DFT results

Ni₅Al₃ [Cmmm, #65], -3% equibiaxial strain in (001); EAM (force field); elastic strain energy: 18.96 meV/atom; direction-averaged in-plane stress σip (positive for tension): -9.249 GPa
CaMnTe₂ [C2/m, #12], -2.25% [010] uniaxial strain, lateral dimensions fixed; revPBE; net magnetization: 0.00 μB per atom
Pt4Se5Te3 [P3m1], +1% uniaxial strain along [1-100]; PBE+D3(BJ); unit cell dimension a: 3.913 Å; c: 19.47 Å; ρ: 10.09 g/cm³; nearest-neighbor distance averaged over all atoms: 2.594 Å; smallest first-neighbour distance of tellurium: 2.638 Å; longest Te–neighbour distance in the first coordination sphere: 2.678 Å
Re₂S₃Se, freestanding sheet, using the W₂S₃Se cell parameters; DFT (LDA); DOS within ~0.2 eV of EF: 0.364 states/eV per atom
B2 AuMn [Pm-3m]; DFT-r2SCAN (remark: not the ground state); Debye temperature (elastic): 214.2 K
NbPI [P-6m2, #187], using the NbPBr cell parameters; PBE+D3(BJ); nearest-neighbor distance averaged over all atoms: 2.634 Å; mean distance d_avg of the 3 nearest atoms from the I site: 2.774 Å
WMo₃S₃Se₅ [P3m1, #156], shear strain of +3% between the [0001] and [1-100] directions; PBE+D3(BJ); nearest-neighbor distance averaged over all atoms: 2.475 Å; smallest first-neighbour distance of molybdenum: 2.407 Å; longest Mo–neighbour distance in the first coordination sphere: 2.525 Å
FeCo₄Ni₃ [P-4m2, #115]; DFT-PBE; ρ: 8.842 g/cm³; nearest-neighbor distance averaged over all atoms: 2.480 Å; unit cell dimension a: 3.546 Å; c: 6.986 Å; mean distance d_avg of the 12 nearest atoms from the Fe site: 2.505 Å
wurtzite SiC, -1.5% equibiaxial strain in (0001); DFT (LDA); hole effective mass (harmonic mean over directions): 0.747 m0; elastic strain energy: 9.230 meV/atom; direction-averaged in-plane stress σip (positive for tension): -9.922 GPa; vs experiment: unstrained SiC (phase not stated): hole mass 1 m_e
vacancy-ordered double perovskite K₂PtBr₆ [Fm-3m, #225]; DFT-PBEsol; calculated Eg^dir: 1.117 eV
MnZnO₂ [P3m1, #156]; SevenNet-l3i5 (machine-learned potential); elastic constant C44: 22.15 GPa
Cr3Si [Pm-3n], -3.6% biaxial strain in the (111) plane; DFT-PBEsol; DOS within ~0.2 eV of EF: 0.679 states/eV per atom
C15 NbCr₂ [Fd-3m, #227]; DFT-PBEsol; unit cell dimension a: 6.868 Å; ρ: 8.073 g/cm³; nearest-neighbor distance averaged over all atoms: 2.568 Å; smallest first-neighbour distance of niobium: 2.847 Å; longest Nb–neighbour distance in the first coordination sphere: 2.974 Å; vs experiment: a = 6.95 Å (MgCu2 type), density 7.7 g/cm³
RhPt [R-3m], -4.5% biaxial strain in the (10-10) plane; DFT-PBE; DOS within ~0.2 eV of EF: 1.445 states/eV per atom; average electron speed at the Fermi level: 4.594 10⁵ m/s; elastic strain energy: 82.53 meV/atom; direction-averaged in-plane stress σip (positive for tension): -20.58 GPa
Al₂TaNbO₈ [C2, #5]; DFT-PBEsol; CBM effective mass: 3.06 m0
RhRuZn₂ [Fm-3m, #225]; DFT-PBEsol; elastic constant C12: 184.7 GPa; elastic constant C44: 128.6 GPa; largest local magnetic moment (spin contribution): 0.542 Bohr magnetons; ν_VRH: 0.343; polycrystalline longitudinal sound velocity: 5.343 km/s; S-wave velocity of the polycrystalline material: 2.612 km/s
Hf₄Sn₂SiGeO₁₆ [P-4m2, #115], -2% [100] uniaxial strain; DFT-PBEsol (remark: doubtful: the cells may differ in a second way, such as a distortion that only some of them made, so their differences needn't come from the stated change); volume per atom: 12.0 Å3/atom
CuO [P4₂/mmc, #131]; DFT-PBEsol; elastic constant C13: 146.0 GPa; elastic constant C33: 370.6 GPa; elastic constant C44: 8.60 GPa
YSi₂TaO₈ [I-4m2, #119], -2% [100] uniaxial strain; HSE06@PBE; calculated Eg^dir: 5.604 eV
Na₄RuIrO₆ [C2, #5], under 6 GPa; PBE0@PBE; net magnetization: 0.25 μB per atom
Na2TaNbO6 [P4/mmm], -3% biaxial strain in the (001) plane; PET-OMat-S (machine-learned potential); volume per atom: 12.1 Å3/atom
Mg₃CdZn₂Se₆ [P3m1, #156], shear strain of +3.38% between the [1-100] and [0001] directions; DFT-r2SCAN; hole effective mass (harmonic mean over directions): 0.509 m0; elastic strain energy: 1.444 meV/atom; τ: 0.531 GPa
TaWS₄ [P-6m2, #187], +3% equibiaxial strain in (0001); r2SCAN+D3(BJ); εzz (z normal to the (0001) plane): -0.847 %
MoO₃ [Pm-3m, #221]; r2SCAN+SOC; polycrystalline longitudinal sound velocity: 9.487 km/s; S-wave velocity of the polycrystalline material: 5.290 km/s; Debye temperature (elastic): 734.5 K; vs experiment: MoO3 (Pnma): Debye temperature 340 K (calorimetric, specific heat)